First-principles data

r2SCAN meta-GGA gives Cr on In's site in zinc-blende InP (space group F-43m) (neutral, 3 unpaired electrons) (remark: rough, as its electronic state depends on the k-points) an on-site force constant of Cr along the softest direction of 9.3 eV/Å², an on-site force constant of Cr along the intermediate principal axis of 9.3 eV/Å² and an on-site IFC of Cr (stiffest axis) of 10.1 eV/Å².
HSE06 on r²SCAN+rVV10 geometries gives polar orthorhombic Hf$_{0.5}$Zr$_{0.5}$O$_{2}$ (space group 29) with cation-site Gd at 12.5% and compensating O vacancies on 3.12% of the O sublattice (coherent with the (111) plane of the polar phase at -2% biaxial strain, in its own most stable orientation, one SQS supercell (Hf$_{14}$Zr$_{14}$Gd$_{4}$O$_{62}$)) (remark: not checked against measurements; 4f levels left out) a HOMO energy relative to the polar Pca2_1 film, anion-aligned of 0.00 eV and a conduction-band-minimum shift from the polar Pca21 film's value, anion-aligned of 0.00 eV.
r²SCAN on HSE06 geometries predicts that Na on Al's site in alpha-Al2O3 (space group R-3c) (charge -1, spin 1/2, about C1 symmetry, nucleus: O with 3 Al at 1.87 to 1.96 Å and 1 Na at 2.10 Å, with the most spin) has an e²qQ/h for ¹⁷O of -8.99 MHz and a net unpaired spin inside the atomic Voronoi polyhedron of 0.570 electrons.
r²SCAN+rVV10 predicts that MoO2Cl2 adsorbed on bare diamond(100), with symmetric dimers (2×1) (coverage 0.99 per nm², intact) (remark: partly dissociated, with a bond stretched by over 18%) has a Bader net charge on the adsorbed molecule or its fragments of -0.37 e and a VL shift upon adsorption of 0.24 eV.